compound	symmetry	case	method	remark	result
monoclinic HfO2	P21/c	Sr on Hf's site next to a vacancy of O	r2SCAN	the host may rearrange around Sr_Hf–v_O(+2); a lower state of Sr_Hf–v_O(+2) may be missing	(2+/0) level relative to the valence band maximum -0.03 eV
monoclinic Ga2TeS2	Cc	Te_Ga, crystallographic site 4a located at 0, 0.07, 0	DD-RSH-CAM	-	(3+/2+) level relative to the valence band maximum 0.25 eV; (3+/2+) level's depth below the conduction band minimum 2.65 eV; (2+/+) level relative to the valence band maximum 0.31 eV; (2+/+) level's depth below the conduction band minimum 2.59 eV; (+/0) level relative to the valence band maximum 1.42 eV; (+/0) level's depth below the conduction band minimum 1.49 eV
monoclinic Li2HfO3 (lithium hafnate)	C2/c	Cl_O, 8f lattice site located at 0.23, 0.42, 0.51	r²SCAN with HSE06 band edges	-	(+/0) level relative to the valence band maximum 5.52 eV; (+/0) level's depth below the conduction band minimum 0.50 eV
10H-ZnS	P63mc	interstitial Zn	r²SCAN with HSE06 band edges	further charges may be stable	(2+/+) level relative to the valence band maximum 2.24 eV; (2+/+) level's depth below the conduction band minimum 1.14 eV; (+/0) level relative to the valence band maximum 2.38 eV; (+/0) level's depth below the conduction band minimum 1.00 eV
BaDy2PdO5	P4/mbm	Dy vacancy	r²SCAN with HSE06 band edges	further charges may be stable; 4f levels left out	(2-/3-) level relative to the valence band maximum 0.96 eV; (2-/3-) level's depth below the conduction band minimum 2.92 eV
monoclinic AgSO3F (silver fluorosulfate)	P2_1	Cd_Ag, crystallographic site 2a located at 0.21, 0.53, 0.22	r²SCAN with HSE06 band edges	-	(+/-) level relative to the valence band maximum 3.34 eV; (+/-) level's depth below the conduction band minimum 1.05 eV
Sr5Ga6O14	P21/c	Li on Sr's site, site 4e at 0.16 0.09 0.47	HSE06	further charges may be stable	(+/0) level relative to the valence band maximum 0.66 eV; (+/0) level's depth below the conduction band minimum 4.10 eV; (0/-) level relative to the valence band maximum 0.72 eV; (0/-) level's depth below the conduction band minimum 4.05 eV
beta-Li3TaO4	C2/c	interstitial H	DD-RSH-CAM	-	(+/-) level relative to the valence band maximum 5.87 eV; (+/-) level's depth below the conduction band minimum 2.07 eV